First-principles data

HSE06 predicts that a sheet of CdZnBr4 has an ionisation energy of 7.99 eV.
HSE06@PBE predicts that a sheet of TeI has an ionisation energy of 5.83 eV.